## bare (111)-oriented platinum surface, ordered monolayer of the carboxylic acid C13H23F3O2 (R-COOH → RCOO* + ½ H2, R = 12,12,12-trifluorododecyl), Γ = 5 molecules nm⁻², 1/cell
optB88-vdW on rev-vdW-DF2 geometries results
remark: not checked against measurements; noisy by about 0.05 eV
work function of the unfunctionalized surface: 5.99 eV